Computed values

SnSi5 (tin silicide) [I-4m2] | LDA (remark: doubtful: the gap is so narrow that the bands may be inverted) | hole mass (harmonic mean over directions) 0.193 m_e
GaAl2N3 (gallium aluminum nitride) [Immm], ε = +1.6% along [100], all other strain components zero | LDA (remark: doubtful) | hole mass (harmonic mean over directions) 0.689 m_e
Cd3Mg4O7 (cadmium magnesium oxide) [Imm2], -0.5% [010] uniaxial strain | r²SCAN | hole mass (harmonic mean over directions) 1.493 m_e | energy relative to the unstrained cell 0.124 meV/atom | uniaxial stress, positive in tension -0.506 GPa
SnSiSe4 [I-4] | GGA-PBE (remark: doubtful) | hole mass (harmonic mean over directions) 0.746 m_e
Ga4Al4P7As [P3m1], +0.5% uniaxial strain along [0001] | PBE+D3 | hole mass (harmonic mean over directions) 0.283 m_e
Sr2ScNbO6 (strontium scandium niobium oxide) [Amm2] | GGA-PBEsol (remark: doubtful) | hole mass (harmonic mean over directions) 1.465 m_e
LiNa7O4 (lithium sodium oxide) [C2/m] | GGA-PBEsol (remark: doubtful) | hole mass (harmonic mean over directions) 1.046 m_e
Ge3Si5 [P3m1] | GGA-PBE (remark: doubtful: the gap is so narrow that the bands may be inverted) | hole mass (harmonic mean over directions) 0.143 m_e
KBiSn2O6 (potassium bismuth tin oxide) [Amm2] | LDA | hole mass (harmonic mean over directions) 1.633 m_e
rutile SnO2 [P42/mnm] | revPBE | hole mass (harmonic mean over directions) 1.481 m_e
CuAu-ordered AlGaN2 | GGA-PBEsol | hole mass (harmonic mean over directions) 0.512 m_e
La2YAlO6 (lanthanum yttrium aluminum oxide) [R-3] | LDA | hole mass (harmonic mean over directions) 1.388 m_e | shear modulus (Hill average) 46.93 GPa | Young's modulus (Hill average) 128.8 GPa | elastic constant C11 289.0 GPa | elastic constant C12 134.6 GPa
KInS2 [R-3m], +1.5% biaxial strain in the (0001) plane, other dimensions held | TASK | hole mass (harmonic mean over directions) 0.773 m_e
Mg6ZnS7 (magnesium zinc sulfide) [R-3m], +1% [0001] uniaxial strain | r²SCAN+D3(BJ) | hole mass (harmonic mean over directions) 0.905 m_e
Mg4Se3Te [P3m1] | mBJ | hole mass (harmonic mean over directions) 0.634 m_e
AlCl3 (aluminum chloride) [C2/m], under 1 GPa pressure | LDA | hole mass (harmonic mean over directions) 1.389 m_e
Zn2Ge2AsP3 [C2], under 4.5 GPa pressure | GGA-PBE | hole mass (harmonic mean over directions) 0.189 m_e
calcite (CaCO3), (0001) biaxial strain, ε = +1.6% | GGA-PBE | hole mass (harmonic mean over directions) 2.518 m_e
La2YLuO6 (lanthanum yttrium lutetium oxide) [Pm] | r²SCAN (remark: doubtful) | hole mass (harmonic mean over directions) 2.371 m_e
Ga4Al2P5As [Cm], +2% biaxial strain in the (001) plane, other dimensions held | GGA-PBE | hole mass (harmonic mean over directions) 0.271 m_e
h-BN [P63/mmc] | GGA-PBE (remark: doubtful) | hole mass (harmonic mean over directions) 0.936 m_e
Ge2STe [Cm], +2% biaxial strain in the (001) plane, other dimensions held | GGA-PBEsol (remark: doubtful) | hole mass (harmonic mean over directions) 0.194 m_e
Te2PbO6 [P21/c] | GGA-PBEsol | hole mass (harmonic mean over directions) 2.032 m_e
Li2TaNbO6 (lithium tantalum niobium oxide) [R3], under biaxial strain of +1.6% in the (0001) plane, other dimensions fixed | GGA-PBEsol | hole mass (harmonic mean over directions) 2.046 m_e | energy relative to the unstrained cell 3.975 meV/atom | mean in-plane stress, positive in tension 3.978 GPa